DFT results

C6H6 adsorbed on Rh(111) precovered with 7.9 CO per nm², 1.01 nm² cell by rev-vdW-DF2 → d(C_ads–Rh_surf), shortest 2.21 angstrom, longest C-C bond length in the adsorbate 1.45 angstrom